## Hf at the Σ5 (001) twist grain boundary in fcc Cu, 0.64 nm² per solute atom
r²SCAN results
remark: only its sign was checked against measurements; may depend strongly on the coverage
Rice-Wang embrittlement energy per solute atom, signed negative for embrittlers and positive for cohesion enhancers, solute at its lowest-energy site on either fracture surface: 0.59 eV
change in ideal work of separation per area, solute in its most stable free-surface site on either side: 0.15 J/m²